At the PET-OMat-S (machine-learned potential) level, the (100) surface of rutile CrO2 [P42/mnm] (8.9 Å film) shows a surface energy per unit area of 1.21 J/m².

At the PBEsol level, a (100)-oriented surface of tetragonal RhO2 (rhodium dioxide) [#136] (slab thickness = 6.7 Å) shows a surface energy per unit area of 1.76 J/m².